We ran r2SCAN+rVV10 on ZnZrNI3 (Pmmn, #59) and found that its volume per atom is 29.6 Å³/atom.
When Ga2S3 (R3m) is calculated with r2SCAN+rVV10, the magnetic moment is 0.00 μ_B/atom.
When Mn2I3Br (P3m1, #156) is calculated with r2SCAN+rVV10, averaged at 300 K, the average effective mass of holes is 1.63 m0.
When Nb2PTe2 (P63/mmc) is calculated with r2SCAN+rVV10, the volume per atom is 22.4 Å³/atom.
We ran r²SCAN on WMoTe3Se (Pm, #6) and found that its conduction-band density of states effective mass is 1.02 m0, its electron effective mass in the lightest direction is 0.52 m0, its maximum directional electron effective mass is 0.65 m0, its energy of the next band above the CBM at the same k-point, relative to the CBM is 0.28 eV, its hole density-of-states effective mass is 2.05 m0 and its lowest hole effective mass in any crystal direction is 1.22 m0.
We ran HSE on Li2GeWO6 (R3, #146) and found that its calculated direct band gap is 4.87 eV and its theoretical density is 6.47 g/cc.
We ran r2SCAN, harmonic on Al6B19O30N5 (R3m, #160) and found that its r2SCAN-calculated lowest optical vibrational frequency at Γ (minus sign for imaginary modes) is 106 1/cm, its highest optical phonon frequency at the Gamma point calculated with r2SCAN without LO/TO splitting is 1277 1/cm, its r2SCAN frequency of the softest cell-doubling mode (imaginary shown as negative) is 54 1/cm, its r2SCAN imaginary soft-mode frequency (most negative value, 0 if none) is 0 1/cm, its maximum phonon wavenumber at the r2SCAN level is 1279 1/cm and its mode-averaged phonon frequency ω_avg from the r2SCAN meta-GGA is 693 1/cm.
We ran r²SCAN on tin(IV) fluoride (R3m, #160) and found that its theoretical density is 5.37 g/cc, its energy above the lowest-energy combination of other phases is 49 meV/atom and its atomization energy per atom is 3.93 eV atom⁻¹. Experimentally, SnF4 (I4/mmm) has a density of 4.78 g/cm³ (292 K) and a cohesive energy of 3.69 eV per atom (heats of formation).
We ran r²SCAN on Sc2AlO3(BO3) (C2/m, #12) and found that its magnetic moment is 0.00 μ_B/atom.
When NbSeBr (P63mc) is calculated with optB86b-vdW, the E_exf is 27.9 meV Å⁻².
We ran r2SCAN+rVV10 on CaLuTe2 (R-3m, #166) and found that its calculated Eg is 0.00 eV.
We ran r²SCAN on SrPt2Zn2 (I4/mmm, #139) and found that its E_f is -0.75 eV atom⁻¹.